{"compound": "3-layer stack of H-MoTe2 in AbA BcB CaC stacking", "system": "anions in capital letters, lowest plane first, gate-doped equally from both sides, carrier distribution at 300 K, atoms not allowed to move", "method": "r2SCAN+rVV10", "remark": "not checked against measurements", "share of the carriers on layer 1 from the bottom with 3×10¹³ holes per cm²": 0.26, "share of the carriers on layer 2 from the bottom with 3×10¹³ holes per cm²": 0.30, "share of the carriers on layer 3 from the bottom with 3×10¹³ holes per cm²": 0.45, "share of the carriers on layer 1 from the bottom with 1×10¹³ holes per cm²": 0.14, "share of the carriers on layer 2 from the bottom with 1×10¹³ holes per cm²": 0.39, "share of the carriers on layer 3 from the bottom with 1×10¹³ holes per cm²": 0.48}
{"compound": "4-layer stack of InSe in AbbA BccB AbbA BccB stacking", "system": "anions in capital letters, lowest plane first, gate-doped equally from both sides, carrier distribution at 300 K, atoms not allowed to move", "method": "rev-vdW-DF2 with spin-orbit coupling", "remark": "not checked against measurements", "share of the carriers on layer 1 from the bottom with 3×10¹³ holes per cm²": 0.20, "share of the carriers on layer 2 from the bottom with 3×10¹³ holes per cm²": 0.30, "share of the carriers on layer 3 from the bottom with 3×10¹³ holes per cm²": 0.30, "share of the carriers on layer 4 from the bottom with 3×10¹³ holes per cm²": 0.20, "share of the carriers on layer 1 from the bottom with 1×10¹³ holes per cm²": 0.17, "share of the carriers on layer 2 from the bottom with 1×10¹³ holes per cm²": 0.32}